| Crystal | System | Method | Remark | Result |
|---|---|---|---|---|
| a-HfO2 with an OH site density of 6.7 sites/nm² | reaction PH2(tBu) → C4H10P* + H* (by P-H scission, with the H going to the surface's O; PH2(tBu) = (tert-butyl)phosphine), A = 1.19 nm², P = 10 Pa | transition-state theory on rev-vdW-DF2//r²SCAN+rVV10 | this method missed its lab check on sticking probabilities; a by-product's leaving isn't counted; one patch of a glass that a learned potential made; other bonds change too; the product can fall back, so it assumes a further step that takes 1 s | lg(r_net / s⁻¹) per site, competing pathways excluded, T = 150 °C -15.0; lg(r_net / s⁻¹) per site, competing pathways excluded, T = 250 °C -14.7; lg(r_net / s⁻¹) per site, competing pathways excluded, T = 350 °C -14.6; lg(r_net / s⁻¹) per site, competing pathways excluded, T = 450 °C -14.4 |
| a-SiO2 with an OH site density of 4.1 sites/nm² | reaction O-H* + GaMe3 → O-GaMe2* + CH4 (GaMe3 = trimethylgallium), A = 1.45 nm², P = 10 Pa | transition-state theory on r²SCAN+rVV10 | this method missed its lab check on sticking probabilities; one patch of a glass that a learned potential made; the slab has a lower form | lg(r_net / s⁻¹) per site, competing pathways excluded, T = 150 °C 4.0; lg(r_net / s⁻¹) per site, competing pathways excluded, T = 250 °C 3.2; lg(r_net / s⁻¹) per site, competing pathways excluded, T = 350 °C 2.5; lg(r_net / s⁻¹) per site, competing pathways excluded, T = 450 °C 2.1 |
| clean Ru(0001) | reaction AlMe3 → AlMe2* + Me* (AlMe3 = trimethylaluminium) at a full inhibitor layer of butanethiol (bound by BuSH → C4H9S* + ½ H2; 5.7 per nm²), less one molecule per cell,, A = 1.57 nm², P = 10 Pa | transition-state theory on rev-vdW-DF2//r²SCAN+rVV10 | not checked against measurements; from a constrained structure, not a true saddle; the product can fall back, so it assumes a further step that takes 1 s; the top may be a constrained point on the way into the layer; with estimated vibrations | lg(r_net / s⁻¹) per site, competing pathways excluded, T = 150 °C -3.0; lg(r_net / s⁻¹) per site, competing pathways excluded, T = 250 °C -5.2; lg(r_net / s⁻¹) per site, competing pathways excluded, T = 350 °C -6.6 |
| amorphous Si3N4 with 4.3 NH2 and 4.3 NH per nm² | reaction N-H* + Hf(OtBu)4 → N-Hf(OtBu)3* + tBuOH (Hf(OtBu)4 = tetrakis(tert-butoxo)hafnium) at a full inhibitor layer of acetylacetone (enol) (bound by Hacac + NH2* → C5H7O2* + NH3; 3.4 per nm²), 1.16 nm² cell, gas at 10 Pa | transition-state theory on ωB97M-V//r²SCAN+rVV10 | not checked against measurements; crowded by its periodic images; from a constrained structure, not a true saddle; its edge-sharing tetrahedra may be unusually reactive; one patch of a glass that a learned potential made; other bonds change too; the final products' energy is unknown; the slab has a lower form; with estimated vibrations | lg(r_net / s⁻¹) per site, competing pathways excluded, T = 150 °C -86.7; lg(r_net / s⁻¹) per site, competing pathways excluded, T = 250 °C -71.4; lg(r_net / s⁻¹) per site, competing pathways excluded, T = 350 °C -61.1 |
| a-Al2O3 with an OH site density of 7.2 sites/nm² | reaction Mo(CO)6 → Mo(CO)5* + CO at a full inhibitor layer of methanethiol (bound by MeSH + OH* → CH3S* + H2O; 4.5 per nm²), less one molecule per cell,, A = 1.11 nm², P = 10 Pa | transition-state theory on ωB97M-V//r²SCAN+rVV10 | not checked against measurements; from a constrained structure, not a true saddle; one patch of a glass that a learned potential made; the slab has a lower form; with estimated vibrations | lg(r_net / s⁻¹) per site, competing pathways excluded, T = 150 °C -19.9; lg(r_net / s⁻¹) per site, competing pathways excluded, T = 250 °C -16.1; lg(r_net / s⁻¹) per site, competing pathways excluded, T = 350 °C -13.6 |